* non-crystalline In–Ga–Zn oxide with [In]:[Ga]:[Zn] = 3:2:1, O atom (bonded to 2 In, 1 Ga and 1 Zn; 3.77 Å from the defect) at an O vacancy holding two H (charge +2; as one H on metal and a hydroxyl; the missing O was bonded to 2 In and 1 Ga; nearest metals In at 2.0 Å, In at 2.1 Å, Ga at 2.8 Å, Ga at 3.0 Å and Ga at 3.4 Å): HSE06 on r2SCAN geometries (remark: such values missed their lab check; a learned potential made the glass) NQCC C_Q for ¹⁷O -2.69 MHz
* amorphous Ga-Zn oxide (Ga:Zn = 1:2), O atom (bonded to 1 Ga and 2 Zn; 3.07 Å from the defect) at interstitial H (charge -1; as H on metal; nearest metals Ga at 1.6 Å, Zn at 2.9 Å, Zn at 3.1 Å, Ga at 3.2 Å and Zn at 3.4 Å): HSE06 on r2SCAN geometries (remark: such values missed their lab check; a learned potential made the glass; usually not the lowest form at this charge) NQCC C_Q for ¹⁷O 4.46 MHz
* amorphous oxide of In and Ga in the atomic ratio 1:2, O atom (bonded to 1 In and 2 Ga; 3.28 Å from the defect) at interstitial H (charge +1; as a hydroxyl; nearest metals Ga at 2.3 Å, Ga at 2.5 Å, Ga at 2.6 Å, In at 2.8 Å and In at 2.9 Å): r²SCAN (remark: such values missed their lab check; a learned potential made the glass) NQCC C_Q for ¹⁷O 4.91 MHz, asymmetry parameter of the nuclear quadrupole interaction 0.41
* amorphous Ga-Zn oxide (Ga:Zn = 2:1), O atom (bonded to 2 Ga and 1 Zn at 1.81 to 1.98 Å), defect-free, quenched sample 7: HSE06 on r2SCAN geometries (remark: such values missed their lab check; a learned potential made the glass) NQCC C_Q for ¹⁷O 5.61 MHz
* amorphous oxide of Ga and Zn in the atomic ratio 5:1, O atom (bonded to 2 Ga and 1 Zn; 2.56 Å from the defect) at interstitial H (charge -1; as H on metal; nearest metals Ga at 1.5 Å, Ga at 2.5 Å, Ga at 2.8 Å, Ga at 2.9 Å and Ga at 2.9 Å): HSE06 on r2SCAN geometries (remark: such values missed their lab check; a learned potential made the glass; usually not the lowest form at this charge; includes a lasting rearrangement of the glass; the sign means little, as η is near 1) NQCC C_Q for ¹⁷O -5.09 MHz
* non-crystalline Ga₂O₃, O atom (bonded to 3 Ga at 1.83 to 2.03 Å), defect-free, melt-quenched sample 5: HSE06 on r2SCAN geometries (remark: such values missed their lab check; a learned potential made the glass) NQCC C_Q for ¹⁷O 4.91 MHz
* amorphous oxide of In and Ga in the atomic ratio 1:1, O atom (bonded to 2 In and 1 Ga; 2.80 Å from the defect) at an O vacancy with one H 4.3 Å away (charge -1; as H on metal; the missing O was bonded to 1 In and 2 Ga; the metals nearest to the vacant site are Ga at 1.6 Å, Ga at 1.7 Å, In at 1.8 Å, Ga at 2.7 Å and Ga at 4.2 Å): LAK on r2SCAN geometries (remark: such values missed their lab check; a learned potential made the glass; metals trap two of the electrons, and in HSE06 such forms are almost never as stable as charge +1) NQCC C_Q for ¹⁷O 3.24 MHz
* amorphous oxide of Ga and Zn in the atomic ratio 1:1, O atom (bonded to 3 Ga; 3.00 Å from the defect) at an O vacancy holding one H (charge -1; as H on metal; the missing O was bonded to 2 Ga and 1 Zn; nearest metals Ga at 1.8 Å, Ga at 1.8 Å, Zn at 2.4 Å, Zn at 3.0 Å and Zn at 3.3 Å): r²SCAN (remark: such values missed their lab check; a learned potential made the glass; metals trap two of the electrons) NQCC C_Q for ¹⁷O 5.50 MHz, asymmetry parameter of the nuclear quadrupole interaction 0.09
* non-crystalline In–Ga–Zn oxide with [In]:[Ga]:[Zn] = 1:4:1, O atom (bonded to 1 In, 1 Ga and 1 Zn; 3.72 Å from the defect) at an O vacancy holding one H (charge -1; as H on metal; the missing O was bonded to 2 Ga and 1 Zn; nearest metals Ga at 1.5 Å, Ga at 1.5 Å, Zn at 2.1 Å, Zn at 3.5 Å and Zn at 3.6 Å): HSE06 on r2SCAN geometries (remark: such values missed their lab check; a learned potential made the glass; metals trap two of the electrons, and in HSE06 such forms are almost never as stable as charge +1) NQCC C_Q for ¹⁷O 6.01 MHz
* amorphous oxide of In and Zn in the atomic ratio 5:1, O atom (bonded to 4 In; 3.25 Å from the defect) at interstitial H (charge -1; as a hydroxyl; nearest metals Zn at 2.5 Å, Zn at 2.7 Å, In at 2.8 Å, In at 2.8 Å and In at 2.9 Å): LAK on r2SCAN geometries (remark: such values missed their lab check; a learned potential made the glass; it may ionize in a larger cell; metals trap two of the electrons, and in HSE06 such forms are almost never as stable as charge +1) NQCC C_Q for ¹⁷O 2.28 MHz
* non-crystalline In–Ga–Zn oxide with [In]:[Ga]:[Zn] = 2:1:3, O atom (bonded to 2 In and 1 Zn; 3.40 Å from the defect) at an O vacancy holding one H (charge -1; as H on metal; the missing O was bonded to 2 In and 2 Zn; nearest metals Zn at 1.8 Å, Zn at 1.9 Å, In at 2.4 Å, In at 3.1 Å and Zn at 3.5 Å): HSE06 on r2SCAN geometries (remark: such values missed their lab check; a learned potential made the glass; the structure isn't a minimum in HSE06; it may ionize in a larger cell; metals trap two of the electrons, and in HSE06 such forms are almost never as stable as charge +1) NQCC C_Q for ¹⁷O 5.65 MHz
* non-crystalline In–Ga–Zn oxide with [In]:[Ga]:[Zn] = 4:1:1, O atom (bonded to 4 In; 2.92 Å from the defect) at an O vacancy with one H 4.2 Å away (charge -1; as H on metal; the missing O was bonded to 1 In and 2 Ga; the metals nearest to the vacant site are Zn at 1.7 Å, In at 1.8 Å, In at 2.3 Å, In at 2.4 Å and Ga at 3.5 Å): HSE06 on r2SCAN geometries (remark: such values missed their lab check; a learned potential made the glass; metals trap two of the electrons, and in HSE06 such forms are almost never as stable as charge +1) NQCC C_Q for ¹⁷O 2.32 MHz
* non-crystalline In–Ga–Zn oxide with [In]:[Ga]:[Zn] = 3:1:1, O atom (bonded to 2 In and 1 Ga; to 3 In and 1 Ga without the defect; 3.47 Å from the defect) at an O vacancy holding one H (charge +1; as H on metal; the missing O was bonded to 2 In and 2 Zn; nearest metals Zn at 1.5 Å, In at 2.2 Å, In at 2.3 Å, Zn at 2.3 Å and Zn at 3.4 Å): r²SCAN (remark: such values missed their lab check; a learned potential made the glass) NQCC C_Q for ¹⁷O 4.45 MHz, asymmetry parameter of the nuclear quadrupole interaction 0.55
* amorphous In-Ga-Zn oxide (In:Ga:Zn = 2:1:1), O atom (bonded to 1 In and 2 Ga; 3.31 Å from the defect) at an O vacancy holding one H (charge -1; as H on metal; the missing O was bonded to 1 Ga and 2 Zn; nearest metals Zn at 1.6 Å, Ga at 1.6 Å, Zn at 2.6 Å, Zn at 2.7 Å and Zn at 3.4 Å): r²SCAN (remark: such values missed their lab check; a learned potential made the glass; it may ionize in a larger cell; metals trap two of the electrons, and in HSE06 such forms are almost never as stable as charge +1) NQCC C_Q for ¹⁷O 5.06 MHz, asymmetry parameter of the nuclear quadrupole interaction 0.21
* non-crystalline In–Ga–Zn oxide with [In]:[Ga]:[Zn] = 2:3:1, O atom (bonded to 1 In and 2 Ga; 3.38 Å from the defect) at an O vacancy holding two H (charge +2; as one H on metal and a hydroxyl; the missing O was bonded to 2 In and 2 Ga; nearest metals Ga at 1.9 Å, Ga at 2.4 Å, In at 2.5 Å, In at 3.0 Å and In at 3.4 Å): HSE06 on r2SCAN geometries (remark: such values missed their lab check; a learned potential made the glass) NQCC C_Q for ¹⁷O 5.26 MHz
* amorphous In-Ga-Zn oxide (In:Ga:Zn = 1:3:2), O atom (bonded to 1 In, 1 Ga and 2 Zn; 2.88 Å from the defect) at interstitial H (charge +1; as a hydroxyl; nearest metals Ga at 2.3 Å, Ga at 2.4 Å, Zn at 2.5 Å, Zn at 2.9 Å and Ga at 3.1 Å): HSE06 on r2SCAN geometries (remark: such values missed their lab check; a learned potential made the glass; includes a lasting rearrangement of the glass) NQCC C_Q for ¹⁷O -1.53 MHz